[r2SCAN meta-GGA] Rb2TlGaF6 (space group Fm-3m): avg. Bader vol. (Rb) = 27.5 Å3, avg. Bader vol. (Tl) = 26.2 Å3, avg. Bader vol. (Ga) = 6.4 Å3, avg. Bader vol. (F) = 15.9 Å3